With r2SCAN-D4//ωB97X-D3(BJ), we obtain for the gas-phase ligand exchange Ti(CH3)Cl3 + SiH2I2 → Ti(CH3)Cl2I + SiH2ClI (remark: not checked against measurements) a ΔH of reaction at 298 K of -0.1 kJ mol⁻¹.

Calculations on an In atom (bonded to 5 O; 3.73 Å from the defect) at an O vacancy holding two H (charge +2; as one H on metal and a hydroxyl; the missing O was bonded to 2 In, 1 Ga and 1 Zn; nearest metals Zn at 2.0 Å, In at 2.2 Å, In at 2.3 Å, Ga at 2.5 Å and In at 3.4 Å) in amorphous InGaZnO_x (In/Ga/Zn molar ratio 1/2/1) with LAK on r2SCAN geometries (remark: such values missed their lab check, which had only other elements; a learned potential made the glass) yield a ¹¹⁵In nuclear quadrupole coupling constant (C_Q) of 408 MHz.

Calculations on an O atom (bonded to 1 In and 2 Ga at 1.82 to 2.10 Å) in amorphous In-Ga-Zn oxide (In:Ga:Zn = 2:1:3) (defect-free, quenched sample 5) with HSE06 on r2SCAN geometries (remark: such values missed their lab check; a learned potential made the glass) yield an electric quadrupole coupling constant C_Q of the O-17 nucleus of 3.96 MHz.

With TASK on r2SCAN geometries, we obtain for InGaZnO4 (space group R3m) with 1.56% Br substitution on the O sublattice (7.7×10²⁰ cm⁻³) (separate Ga and Zn layers, neutral dopants (periodic supercell), site neighbored by 1 Ga and 3 Zn, pristine r2SCAN lattice, spin-orbit coupling excluded) (remark: the same calculation in HSE06 missed its lab check) a conductivity effective mass along c (pristine host, rigid-band model, same electron density) of 0.414 m0 and a m_opt,⊥c (undoped host, RBA, matched electron concentration) of 0.396 m0.

Calculations on the Re_W defect in 2H-tungsten diselenide (space group P6_3/mmc) (total magnetization (μB): 1 for q = 0, 0 for q = -1) with HISS (remark: a lower electronic state was found; such values missed their lab check) yield a vertical photoionization energy for electron emission from charge state -1 of 0.35 eV and a vertical emission energy for radiative hole capture at charge state -1 of 1.19 eV.

With rev-vdW-DF2//r2SCAN+rVV10, we obtain for the ligand transfer Cl* + H(Me2amd) → Me2amd* + HCl (Me2amd = N,N'-dimethylacetamidinate), which hands Me2amd to a top Hf atom (originally bonded to 4 O and 3 Cl) on chlorinated monoclinic HfO2(-111) surface at a Cl coverage of 9.2 nm⁻² (A = 1.31 nm² per surface cell) (remark: not checked against measurements; a far lower form of the product probably exists; a surface atom is also pulled from its site; includes a rearrangement after desorption; includes the strain of a crowded layer; the product has a lower form) a desorption energy (E_des) of the gas-phase product of -0.11 eV.

With r²SCAN, we obtain for an O atom (bonded to 4 In; to 3 In without the defect; 3.73 Å from the defect) at interstitial H (charge -1; as H on metal; nearest metals In at 1.8 Å, In at 1.9 Å, Zn at 2.6 Å, In at 3.2 Å and Zn at 3.5 Å) in non-crystalline In-Zn oxide of metal composition In:Zn = 2:1 (remark: such values missed their lab check; a learned potential made the glass; usually not the lowest form at this charge) an electric quadrupole coupling constant C_Q of the O-17 nucleus of 2.82 MHz and an asymmetry parameter of the nuclear quadrupole interaction of 0.53.

Calculations on atomic N adsorbed on fluorinated bixbyite In2O3(111), with 10.1 F per nm² (θ = 0.56 nm⁻²) with r2SCAN+rVV10 (remark: not checked against measurements; the gap nearly closes, so it's sensitive to the cell and method; one of several forms of this termination; a bond of the surface opens) yield a binding energy to the surface (negative if bound) of -1.42 eV and an adsorption energy relative to ½ N2 of 3.38 eV.

Calculations on one Zr atom on free-standing pristine monolayer InSe with RPBE on r2SCAN+rVV10 geometries (remark: not checked against measurements; may not be converged; the highest hop lies on one face, not in the crossing; a lower state that displaces an atom of the sheet isn't counted) yield an out-of-plane migration barrier through the layer, starting at the deepest site of 1.53 eV.

With r2SCAN+rVV10, we obtain for 6-atom Pd cluster on α-SiO2(101) (cristobalite) with a surface F density of 4.9 nm⁻² (lowest-energy isomer identified, without surface reaction) (remark: this method missed its lab check; this method wrongly makes the bulk metal magnetic) an energy per atom relative to the bulk metal of 2.08 eV.

Calculations on gaseous BMe2(CH2Ph) (name: (benzyl)dimethylborane) with ωB97M-V//ωB97X-D3(BJ) yield an energy of the relaxed cation relative to the cation at the neutral geometry of -0.25 eV.

With r²SCAN, we obtain for the (Cl_Te + H_i) complex in zincblende cadmium telluride (space group F-43m) (charge 0, Cs symmetry, local vibrational mode: the 2nd highest of 4, a bend or wag of H across its bonds to Cd and Cd) a H→D isotope shift of the defect's harmonic vibrational frequency of -181.9 cm⁻¹ and a harmonic H/D frequency ratio with the defect's H replaced by D of 1.398.

Calculations on the band of the antisymmetric deformation of CH3 bonded to C (mixed with the antisymmetric deformation of CH3 bonded to N; 3 modes per cell) at the reacting site before the step N-Hf(NH2)(NEtMe)2* + NH3 → N-Hf(NH2)2(NEtMe)* + HNEtMe (earlier: Hf(NEtMe)4 binds at N-H and loses NEtMe as HNEtMe, then NH3 replaces the grafted group's NEtMe with NH2, releasing HNEtMe) on β-Si3N4(0001) with 6.0 NH2/nm² and 6.0 NH/nm² (A_cell = 1.5 nm²) with rev-vdW-DF2 (remark: such values missed their lab check in r2SCAN+rVV10) yield an intensity-weighted band center in the harmonic approximation of 1430 cm⁻¹.

Calculations on the reactant complex of the gas-phase oxidative addition Rh(hfac)(CO) + SiH2Cl2 → Rh(SiH2Cl)(hfac)Cl(CO) (singlet; hfac: hexafluoroacetylacetonate) with ωB97X-D3(BJ) yield a ΔS(298 K, 1 bar) relative to separated reactants of -174.2 J/(mol K) and a sum of Hirshfeld charges on the atoms of the first reactant of -0.12 e.

Calculations on the RhF6* → RhF5* + F* elementary reaction on Si-terminated MnP-type RhSi ((011) facet, axes b < a < c) with an H precoverage of 12.6 per nm² (lateral cell area: 1.58 nm²) with harmonic transition-state theory on r2SCAN+rVV10//rev-vdW-DF2 (remark: the same calculation in rev-vdW-DF2 missed its lab check on clean surfaces' barriers; it may split as it lands; may be too fast, as any rise to the separated fragments isn't counted) yield a base-10 logarithm of the forward reaction rate constant in s⁻¹ at 200 °C of 10.6, a base-10 logarithm of the forward reaction rate constant in s⁻¹ at 300 °C of 11.0 and a base-10 logarithm of the forward reaction rate constant in s⁻¹ at 400 °C of 11.2.

Calculations on the reactant complex of the gas-phase insertion NbH3Cp2 + SiF2 → NbH2(SiHF2)Cp2 (calculated as a singlet) with PBE0-D3(BJ)//ωB97X-D3(BJ) (remark: not checked against measurements) yield an enthalpy relative to the separated reactants at 298 K of -67.2 kJ mol⁻¹.